Calculated properties

Crystal, Space group, Method, Shear modulus [GPa], Young's modulus [GPa]
LiMg2Cu3, "P63/mmc, no. 194", r2SCAN meta-GGA, 39, 100